Computed values

1. NbCoPb in F-43m, on the lattice of NbIrPb: WC largest atomic spin magnetic moment 0.000 μB
2. Nb2V2Au3 in P3m1: r²SCAN (remark: not the ground state; doubtful: two programs disagree under PBEsol) largest atomic spin magnetic moment 2.420 μB
3. Pb2Fe2OS2F2 in I4/mmm, on the lattice of Ba2Fe2OS2F2: r²SCAN largest atomic spin magnetic moment 3.464 μB
4. CdNiC2O6 in R-3, +2% biaxial strain in (0001), no Poisson relaxation: r2SCAN+rVV10 largest atomic spin magnetic moment 1.723 μB, energy relative to the unstrained structure 8.716 meV per atom, direction-averaged in-plane stress σ_ip (positive for tension) 6.654 GPa
5. BaCu3O4 in Cmmm: r2SCAN+rVV10 largest atomic spin magnetic moment 0.568 μB
6. CuSiO3 in Pmma, uniaxial strain ε = +1.5% along [010]: r2SCAN+rVV10 (remark: not the ground state) largest atomic spin magnetic moment 0.697 μB
7. VSeBr in P2_1/m: LDA largest atomic spin magnetic moment 1.720 μB
8. Ba2RuAlO6 in Fm-3m: r²SCAN (remark: not the ground state) largest atomic spin magnetic moment 1.689 μB
9. VSnS2Se2 in P-3m1, biaxial ε_∥ = -1%, (0001) plane: HSE06+D3(BJ) largest atomic spin magnetic moment 1.299 μB, energy relative to the unstrained structure 2.100 meV per atom, direction-averaged in-plane stress σ_ip (positive for tension) -1.640 GPa
10. FeGa2S4 in P-42m, constrained to the FeGa2Se4 lattice: r²SCAN largest atomic spin magnetic moment 3.476 μB
11. Cd4MnSe2Te3 in Imm2: HSE06 (remark: not the ground state) largest atomic spin magnetic moment 4.655 μB
12. K3MgCoBiO6 in C2: r2SCAN+rVV10 largest atomic spin magnetic moment 2.664 μB